First-principles data

Formula  Symmetry  Method  Remark  ΔEf [eV per atom]
ReVTi2S8  Imm2, orthorhombic  r²SCAN+D3(BJ)  -  -1.18
V6C3O  R3  r2SCAN  -  -0.87
Sn2Al2O7  C2/c, monoclinic  r2SCAN  -  -2.41
Na5CsAs2  Immm, orthorhombic  r2SCAN  -  -0.51
PtMoNb2  P4/mmm, tetragonal  MACE-MPA-0 (machine-learned potential)  -  -0.30
La2SbSe  Imma  PET-OMat-S (machine-learned potential)  -  -1.63
HgMgNa2F6  R3, rhombohedral  PBEsol  -  -2.55
Co2Pd2Si  Cmmm  PBEsol  -  -0.11
Ag2La2CaSrS6  Pm, monoclinic  AM05  doubtful: it includes the strain energy of another functional's geometry  -1.63
Mo2VS4Se2  P3m1  HSE06+D3(BJ)  doubtful: it includes the strain energy of another functional's geometry  -0.95
Ni3V  P63/mmc, hexagonal  PBEsol  -  -0.25
AgNi3  Pmm2, orthorhombic  PBEsol  -  0.25
MnRu  P4/mmm, tetragonal  LDA  -  0.09
Zr2NbSb  P4/mmm  LDA  doubtful: it includes the strain energy of another functional's geometry  -0.41
Rh2CaS6  P-31m, trigonal  PET-OMAD-S (machine-learned potential)  -  -0.62
VZr4N5  R-3m, rhombohedral  r2SCAN  -  -1.79